According to DFT (PBE), ordered ZnS0.6Se0.4 in R3m, no. 160 (+3% biaxial strain in the (10-10) plane) has a volume of 22.1 Å³/atom.
According to MACE-MPA-0 (machine-learned potential), GeHf2O6 in C222, no. 21 has a formation energy of -2.89 eV/atom.